Computed values

crystal  space group  case  theory  remark  result
non-crystalline In–Ga–Zn oxide with [In]:[Ga]:[Zn] = 2:3:1  -  Ga atom (with a share of the trapped electrons; neighbours O at 1.83, 1.91 and 1.94 Å; nearest metal Ga at 2.43 Å; 2.36 Å from the defect) at an O vacancy holding one H (charge -1; as H on metal; the missing O was bonded to 2 In and 1 Ga; nearest metals In at 1.6 Å, Ga at 2.4 Å, In at 2.4 Å, Ga at 2.8 Å and Zn at 3.1 Å)  LAK ΔSCF on r²SCAN geometries  not checked against measurements; a learned potential made the glass; metals trap two of the electrons, and in HSE06 such forms are almost never as stable as charge +1; without the cell's charged background, about 0.2 eV higher per unit of positive charge  Ga 2p chemical shift in binding energy, referenced to the average of all Ga sites in the defect-free film -0.39 eV
inward migration of N at the Al3Ti(110) surface with Al termination  -  N areal density 1.4 nm⁻², from the energetically preferred site in the top 2.15 Å to that 2.15–5 Å below the surface  rev-vdW-DF2 + harmonic transition-state theory  not checked against measurements  base-10 logarithm of the rate constant in s⁻¹ at 200 °C -3.9; base-10 logarithm of the rate constant in s⁻¹ at 300 °C -1.0; base-10 logarithm of the rate constant in s⁻¹ at 400 °C 1.1
amorphous In-Ga-O with In:Ga = 1:1  -  O atom (bonded to 3 Ga; 3.37 Å from the defect) at an O vacancy (charge +2; the missing O was bonded to 1 In and 2 Ga; nearest metals In at 2.4 Å, Ga at 2.9 Å, In at 3.3 Å, Ga at 3.4 Å and Ga at 3.5 Å)  r²SCAN  not checked against measurements; a learned potential made the glass; includes a lasting rearrangement of the glass; without the cell's charged background, about 0.2 eV higher per unit of positive charge; with the core hole its sign may differ  initial-state O 1s core-level binding energy shift relative to the O average in the defect-free film 0.35 eV; initial-state oxygen 1s core-electron binding energy minus that of the same atom without the defect -0.04 eV
unsupported (01-11)-oriented slab of 6 cation layers from the P-3m1 hexagonal polymorph of La2O3  -  indexed on a 3.9 × 3.9 × 6.1 Å cell, 2×1 supercell, 1 × (3 O replaced by 2 N) on each face per 55 Å² cell  one-shot HSE06 on r²SCAN+rVV10 orbitals and geometries  this method missed its lab check; the k-mesh can miss a band edge  bulk-referenced ionization potential (average of the two surfaces) 5.19 eV
dissociation of adsorbed Al(CH3)2Cl into adsorbed Al(CH3)Cl and CH3 on mixed Al/Ir-terminated IrAl(110) precovered with 3.9 aluminum atoms per nm²  -  slab area 1.02 × 10⁻¹⁴ cm² per cell  RPBE//rev-vdW-DF2  the saddle is mainly another motion than the bond's breaking; the clean surface's value is doubtful; further bonds break past the saddle  change in transition-state energy from the clean surface, with both energies relative to the gas 0.16 eV
amorphous Ga-Zn-O with Ga:Zn = 1:5  -  O atom (bonded to 4 Zn; 3.32 Å from the defect) at an O vacancy (charge +2; the missing O was bonded to 1 Ga and 2 Zn; nearest metals Ga at 2.4 Å, Zn at 2.7 Å, Zn at 2.7 Å, Zn at 2.7 Å and Zn at 2.8 Å)  LAK on r²SCAN geometries  such values missed their lab check; a learned potential made the glass; the sign means little, as η is near 1  ¹⁷O C_Q 1.41 MHz
amorphous In-Zn-O with In:Zn = 2:1  -  Zn atom (bonded to 5 O; 3.39 Å from the defect) at an O vacancy holding one H (charge +1; as H on metal; the missing O was bonded to 3 In; nearest metals In at 2.0 Å, In at 2.3 Å, In at 2.4 Å, In at 3.1 Å and In at 3.2 Å)  r²SCAN  not checked against measurements; a learned potential made the glass; the structure isn't a minimum in HSE06; without the cell's charged background, about 0.2 eV higher per unit of positive charge; with the core hole its sign may differ  initial-state Zn 1s core-level binding energy shift relative to the Zn average in the defect-free film 0.28 eV; initial-state zinc 1s core-electron binding energy minus that of the same atom without the defect 0.19 eV
H2O2-mediated oxidation of the Si–Si bond of Si(SiH3)(SnH3)(OH)-SiH3 (a molecular model of SiGeSn) in water  -  3 additional explicit water molecules, 1 M etchant, stepwise oxidation  ωB97M-V/C-PCM//B3LYP-D4  this method missed its lab check  maximum Gibbs energy rise from the reactants or any minimum to a later transition state at 25 °C 114.2 kJ/mol; log10 of the Eyring rate constant per bond (s⁻¹) at 25 °C and 1 M etchant -7.2
single Cl atom inserted into amorphous Ti37Al27C36  -  mean across simulation boxes, uncorrected for zero-point motion  RPBE on rescaled r²SCAN geometries  not checked against measurements; a site's energy may be too low, if the glass itself settled; a most stable site has a host atom moved to another place, and a lower one may have been missed; the glass itself settled at a site, which makes this unsure; a learned potential made the glass  solution energy per atom at the most stable site relative to Cl2 gas -0.37 eV
zinc blende GaSb  #216  substitutional sulfur impurity at the antimony site (S_Sb), charge state +1, free-carrier scattering neglected  r²SCAN + T-matrix and Boltzmann transport  this method missed its lab check on dopants that give free carriers; the defect's scattering is probably a little low  lattice heat conductivity for 1 × 10¹⁷ defects per cubic centimetre at room temperature 36.2 W m⁻¹ K⁻¹; κ_lat(300 K) at a defect concentration of 1×10¹⁸ cm⁻³ 36.1 W m⁻¹ K⁻¹; lattice heat conductivity for 1 × 10¹⁹ defects per cubic centimeter at room temperature 34.6 W m⁻¹ K⁻¹; k_ph (300 K, defect conc. 1e20 cm⁻³) 25.9 W m⁻¹ K⁻¹; phonon heat conductivity for 1 × 10²¹ defects per cubic centimeter at room temperature 11.0 W m⁻¹ K⁻¹
fluorinated monoclinic HfO2(001) surface with 7.6 bridging F atoms per nm²  -  B atom (bonded to 3 F, and to O of the surface) of intact adsorbed BF3, coverage 0.95 × 10¹⁴ cm⁻²  PBEsol ΔSCF on r²SCAN+rVV10 geometries  its lab check passed, but had no case like this; one of several forms of this termination; the surface is metastable, as it has a lower form  B 1s BE (vs. E_vac of the adsorbate-free surface, one-point calibration to experiment) 200.05 eV
EtOH adsorbed on AlN(10-10), with one F on each top Al and one H on each top N  -  coverage 1.08 per nm², intact  r²SCAN+rVV10  not checked against measurements  adsorbate binding energy E_b (more negative = stronger binding) -0.86 eV
β-Si3N4(0001) termination carrying 6.0 NH2 + 6.0 NH per nm²  -  C atom (in C3NiO3; bonded to O and Ni; one of 3 alike) of the adsorbed product of the step Ni(CO)4 → Ni(CO)3* + CO, coverage 0.67 × 10¹⁴ cm⁻²  r²SCAN ΔSCF on r²SCAN+rVV10 geometries  not checked against measurements; the product may have lower forms; less sure, as electrons probably drifted into a level that the hole pulls down  binding-energy shift ΔE_b of the C 1s photoemission peak, taking C attached to both O and Ni in gas-phase Ni(CO)4 as zero -2.84 eV; final-state effect on the C 1s CLS relative to gaseous Ni(CO)4 (C bonded to O and Ni) -1.16 eV
zero-bias MIM junction of FE Hf0.5Zr0.5O2(001) (Pca2_1) with Mo(110) on both sides  -  8 cation planes thick, ordered alloy, bcc Mo strained to fit the film, abrupt single-domain model, polarization counted from cubic fluorite, with 1/2 O removed and 1/2 F added for each outermost cation at its top interface, at the top electrode  PBEsol on r²SCAN+rVV10 geometries  the same calculation in r2SCAN+rVV10 missed its lab check; includes any change in the interface's bonding  change in electron barrier height on polarisation reversal (pointing away from the electrode minus towards it) -0.12 eV
Si(OEt)4 adsorbed on fluorinated β-Ga2O3(010), with 2.9 terminal F and 8.7 bridging F per nm²  -  adsorbed as the whole molecule, 0.73 per square nanometre  ωB97M-V//r²SCAN+rVV10  not checked against measurements; the surface is metastable, as it has a lower form  adsorbate binding energy E_b (more negative = stronger binding) -2.48 eV
amorphous In-Ga-Zn oxide (In:Ga:Zn = 3:1:1)  -  O atom (bonded to 4 In; 3.02 Å from the defect) at an O vacancy (charge +2; the missing O was bonded to 1 In, 1 Ga and 1 Zn; nearest metals In at 2.1 Å, Ga at 2.1 Å, Zn at 2.4 Å, In at 3.2 Å and Ga at 3.3 Å)  r²SCAN  such values missed their lab check; a learned potential made the glass  ¹⁷O C_Q 3.23 MHz; η (EFG) 0.87
HfZrO4  #7  carbon–magnesium complex (C_O–Mg_Hf), polar orthorhombic phase, Hf and Zr in alternate (001) planes, charge +1, spin 1/2, on the O site with 2 Hf and 1 Zr at a mean 2.11 Å, about C1 symmetry, nucleus: O with 2 Zr at 2.10 to 2.30 Å and 2 Hf at 2.13 to 2.20 Å, 2.61 Å from the atom with the most spin  HSE  this charge is never the stable one  site-projected net spin of p character (PAW sphere) 0.014 electrons
amorphous In-Zn-O with In:Zn = 1:1  -  Zn atom (bonded to 4 O at 1.92 to 2.01 Å), defect-free quenched configuration #6  r²SCAN with semicore states  such values missed their lab check; a learned potential made the glass  ⁶⁷Zn C_Q 20.4 MHz
zinc-blende GaAs  F-43m  Zn on Ga's site next to a vacancy of As, charge -1, spin 1/2, about Cs symmetry, nucleus: Ga with 3 As at 2.51 to 2.64 Å and 1 Ga at 2.88 Å, 3.55 Å from the atom with the most spin, mean of 2 alike  r²SCAN on HSE06 geometries  this charge is never the stable one; the isotropic part lacks core polarization; in a test radical the isotropic part was over 25% off the all-electron value  ⁶⁹Ga isotropic hyperfine coupling 248 MHz; axial hyperfine coupling constant b of ⁶⁹Ga (with A∥ = a + 2b) 9.84 MHz
Si2H6(ads) on Si-terminated t-MoSi2(112) (Br precoverage = 6.5 nm⁻²)  -  slab area 1.24 × 10⁻¹⁴ cm² per cell  rev-vdW-DF2  the surface itself rearranges; the layer has a lower arrangement that the search missed  longest Si–H bond in the adsorbed species 1.50 Å; Si–Si bond distance in the adsorbate 2.35 Å
wurtzite ZnO  -  substitutional selenium impurity at the oxygen site (Se_O), lowest-energy configuration for each charge state  r²SCAN  not checked against measurements  relaxation volume in charge state 0 15.4 Å^3; slope of the defect formation energy versus biaxial strain in the (001) plane (tensile positive) for charge state 0 -137 meV/%; strain derivative of the defect formation energy under uniaxial tension along [100], charge state 0 -36 meV/%
oxygen vacancy with an added fluorine atom near the interface of orthorhombic Hf0.5Zr0.5O2(100) deposited on amorphous SiO2  -  5.7 Å from interface 1 on the amorphous SiO2 side  HISS  one site in one model; includes a wider rearrangement of the stack; not checked against measurements  passivation energy referenced to molecular F2, negative when exothermic, with E_F at mid-gap of orthorhombic Hf0.5Zr0.5O2 -4.32 eV; passivation reaction energy (negative if exothermic) from HF, releasing 1/2 H2 (Fermi level at mid-gap of orthorhombic Hf0.5Zr0.5O2) -1.28 eV
a shorted capacitor of tetragonal (P4mm) PbZr0.5Ti0.5O3 (001) between Au(001) electrodes  -  17 cation planes thick, ending in (Zr,Ti)O2, ordered alloy, fcc Au strained to fit the film, abrupt single-domain model, planes counted from the interface that the polarization points away from  r²SCAN+rVV10  not checked against measurements  average Bader charge of the cations in cation plane 7 2.47 e; average Bader charge of the cations in cation plane 8 1.40 e; average Bader charge of the cations in cation plane 9 2.47 e; average Bader charge of the cations in cation plane 10 1.40 e; average Bader charge of the cations in cation plane 11 2.47 e; average Bader charge of the cations in cation plane 12 1.40 e
amorphous Al2O3 surface with F at an areal density of 7.2 atoms/nm²  -  surface Al atom (bonded to 2 F and 2 O, and to N of the adsorbate; 0.8 Å below the adsorbate-free surface's top heavy atom) beside intact adsorbed SiMe2(NMe2)2, coverage 0.90 × 10¹⁴ cm⁻²  r²SCAN on r²SCAN+rVV10 geometries  one small patch, and a learned potential made the glass; the surface is metastable, as it has a lower form  ground-state q_Bader(Al) 2.50 e; Bader charge of Al with the core hole (hole charge included) 2.94 e